Computed values

According to hybrid DFT (HSE06), N_O in the TiN(001)/a-HfO$_{2}$/TiN(001) stack with 5.2 excess O per nm² (4.7 Å from the electrode's outer plane at interface 1, in the amorphous HfO2, at a site bonded to 3 Hf, 8.6×10¹³ per cm²) (remark: one site in one model; includes a wider rearrangement of the stack; not checked against measurements) has a formation energy with the electron reservoir at the electrode Fermi level and N$_{2}$ and O$_{2}$ molecules as the atomic reservoirs of 4.10 eV.

According to DFT (r2SCAN), oxygen vacancy in TaN(001)/a-SiO$_{2}$/TaN(001) stack (+4.0 O/nm²) (2.2 Å from the electrode's outer plane at interface 1, at a site bonded to 1 Si + 1 Ta, 8.0×10¹³ per cm²) (remark: one site in one model; not checked against measurements) has an E$_{f}$ at the electrode's E$_{F}$ (O$_{2}$ molecule reference) of 6.20 eV and an O transfer energy from this site to the nearer interface (negative = favourable) of 2.51 eV.

According to DFT (r2SCAN), interstitial O in a stack of orthorhombic Hf0.5Zr0.5O2 between TiN(111) electrodes with 5.6 more O per nm² (1.2 Å from the electrode's outer plane at interface 1, 6.3×10¹³ per cm²) (remark: one site in one model; the defect moves or rebonds away from this site; not checked against measurements) has an E$_{f}$ at the electrode's E$_{F}$ (O$_{2}$ molecule reference) of -4.62 eV.

At the LAK level, C_O in the TaN(001)/a-HfO$_{2}$/TaN(001) stack with 4.8 excess O per nm² (2.0 Å from the electrode's outer plane at interface 1, at a site bonded to 2 Hf + 1 Ta, 8.0×10¹³ per cm²) (remark: one site in one model; not checked against measurements) shows a ΔE$_{form}$ (Fermi level of the electrode, bulk graphite and O$_{2}$ molecule references) of 5.94 eV.

According to hybrid DFT (HSE06), an O vacancy in a stack of monoclinic ZrO2(010) between TiN(001) electrodes (2.0 Å from the electrode's outer plane at interface 2, at a site bonded to 1 Ti + 2 Zr, 9.2×10¹³ per cm²) (remark: one site in one model; includes a wider rearrangement of the stack; not checked against measurements) has an E$_{f}$ at the electrode's E$_{F}$ (O$_{2}$ molecule reference) of 5.55 eV, a scavenging energy to move this site's O into the electrode (negative if favourable) (on an inner site of the electrode's N in its middle plane, which is pushed towards the interface or into it) of 7.15 eV, a ΔE$_{scav}$ for O from this site into a N vacancy already present in the electrode (< 0 favourable) of 1.57 eV and an O transfer energy from this site to the nearer interface (negative = favourable) of 0.23 eV.

According to DFT (r2SCAN), substitutional La_Hf in the Ti$_{3}$AlC(001)-electrode/a-HfO$_{2}$/Ti$_{3}$AlC(001)-electrode stack (9.3 Å from the electrode's outer plane at interface 1, in the amorphous HfO2, at a site bonded to 7 O, 7.2×10¹³ per cm²) (remark: one site in one model; includes a wider rearrangement of the stack; far spins add noise; not checked against measurements) has a formation energy at the electrode Fermi level, referenced to dhcp La and hcp Hf of 1.00 eV.

At the LAK level, La on Mo's site in a stack of amorphous Al2O3 between Mo(110) electrodes (0.8 Å from the electrode's outer plane at interface 1, at a site bonded to 3 Al + 10 Mo, 8.9×10¹³ per cm²) (remark: one site in one model; includes a wider rearrangement of the stack; not checked against measurements) shows a formation energy at the electrode's Fermi level (against double hcp La and bcc Mo) of 1.02 eV.

At the DFT (PBEsol) level, substitutional carbon at the oxygen site in a monoclinic HfO$_{2}$(010) capacitor with two W(110) electrodes and 5.6 extra oxygen atoms per nm² (1.5 Å from the electrode's outer plane at interface 1, at a site bonded to 2 Hf + 2 W, 9.4×10¹³ per cm²) (remark: one site in one model; not checked against measurements) shows a ΔE$_{form}$ (Fermi level of the electrode, bulk graphite and O$_{2}$ molecule references) of 4.40 eV.

At the LAK level, F at the position of one O atom in amorphous HfO$_{2}$ between Ru(0001) electrodes (9.1 Å from the electrode's outer plane at interface 1, in the amorphous HfO2, at a site bonded to 3 Hf, 10.5×10¹³ per cm²) (remark: one site in one model; includes a wider rearrangement of the stack; not checked against measurements) shows a formation energy with the electron reservoir at the electrode Fermi level and F$_{2}$ and O$_{2}$ molecules as the atomic reservoirs of -1.34 eV.

According to hybrid DFT (HSE06), N at the position of one O atom in amorphous Al$_{2}$O$_{3}$ between Ru(0001) electrodes (1.4 Å from the electrode's outer plane at interface 1, at a site bonded to 2 Al + 1 Ru, 10.5×10¹³ per cm²) (remark: one site in one model; the defect moves or rebonds away from this site; run without spin; not checked against measurements) has a formation energy with the electron reservoir at the electrode Fermi level and N$_{2}$ and O$_{2}$ molecules as the atomic reservoirs of 2.31 eV.

At the LAK level, V_O in a monoclinic-HfO$_{2}$(010) stack between Pt(111) electrodes (9.7 Å from the electrode's outer plane at interface 1, in the monoclinic HfO2, at a site bonded to 3 Hf, 9.4×10¹³ per cm²) (remark: one site in one model; includes a wider rearrangement of the stack; a lone defect's would differ; includes a false magnetism of the electrode; far spins add noise; not checked against measurements) shows an E$_{f}$ at the electrode's E$_{F}$ (O$_{2}$ molecule reference) of 5.75 eV, an O scavenging energy with the electrode interior taking up this site's O interstitially (negative = energy gain) of 7.01 eV and an O transfer energy from this site to the nearer interface (negative = favourable) of 3.46 eV.

According to LAK, Nb occupying one Hf site in a monoclinic HfO$_{2}$(010) stack with Mo(110) top and bottom electrodes and extra O at an areal density of 5.6 nm⁻² (3.2 Å from the electrode's outer plane at interface 1, in the monoclinic HfO2, at a site bonded to 7 O, 9.4×10¹³ per cm²) (remark: one site in one model; not checked against measurements) has a formation energy at the electrode's Fermi level (against bcc Nb and hcp Hf) of 2.70 eV.

At the hybrid DFT (HSE06) level, an O vacancy in a stack of amorphous HfO2 and amorphous SiO2 between TiN(001) electrodes with 1.7 more O per nm² (6.5 Å from the electrode's outer plane at interface 2 (with the amorphous SiO2), in the amorphous SiO2, at a site bonded to 2 Si, 8.6×10¹³ per cm²) (remark: one site in one model; includes a wider rearrangement of the stack; not checked against measurements) shows an E$_{f}$ at the electrode's E$_{F}$ (O$_{2}$ molecule reference) of 5.31 eV, an O scavenging energy with the electrode interior taking up this site's O interstitially (negative = energy gain) of 6.95 eV, a ΔE$_{scav}$ for O from this site into a N vacancy already present in the electrode (< 0 favourable) of 1.33 eV and an O transfer energy from this site to the nearer interface (negative = favourable) of 2.92 eV.

At the hybrid DFT (HSE06) level, F on O's site in a stack of orthorhombic Hf0.5Zr0.5O2 between W(001) electrodes (2.1 Å from the electrode's outer plane at interface 1, at a site bonded to 2 Hf + 1 W, 7.5×10¹³ per cm²) (remark: one site in one model; not checked against measurements) shows a formation energy with the electron reservoir at the electrode Fermi level and F$_{2}$ and O$_{2}$ molecules as the atomic reservoirs of 0.53 eV.

According to LAK, the O vacancy in W(110)/a-Al$_{2}$O$_{3}$/W(110) with Δn_O = +6.2 nm⁻² (3.6 Å from the electrode's outer plane at interface 2, in the amorphous Al2O3, at a site bonded to 3 Al, 8.8×10¹³ per cm²) (remark: one site in one model; only metastable here; not checked against measurements) has an E$_{f}$ at the electrode's E$_{F}$ (O$_{2}$ molecule reference) of 6.92 eV, an O scavenging energy with the electrode interior taking up this site's O interstitially (negative = energy gain) of 7.70 eV and an O transfer energy from this site to the nearer interface (negative = favourable) of 2.94 eV.

At the hybrid DFT (HSE06) level, N interstitial in an amorphous Al$_{2}$O$_{3}$ stack sandwiched between TiN(001) electrodes, with 5.2 more O atoms per nm² (1.0 Å from the electrode's outer plane at interface 1, 8.6×10¹³ per cm²) (remark: one site in one model; includes another atom's leaving its site; not checked against measurements) shows an E$_{f}$ at the electrode's E$_{F}$ (N$_{2}$ molecule reference) of 1.52 eV.